Formula; Space group; Case; Method; Density of states within about 0.2 eV of the Fermi level [states/eV per atom]
IrPt3Si4; Pm; strained +3% in shear between [001] and [010]; DFT-PBEsol; 0.246